First-principles data

[DFT (r2SCAN)] Pd3Au2Hg2Cd4 (space group Cmmm): ρ = 12.77 g/cm³, energy of cohesion = 2.49 eV per atom, density of states at the Fermi energy = 0.321 per eV per atom
[r2SCAN+rVV10] tetragonal CsKAl6O4N4 (space group P-421m): ρ = 3.57 g/cm³, energy above the convex hull of competing phases = 134 meV atom⁻¹, energy of cohesion = 5.55 eV per atom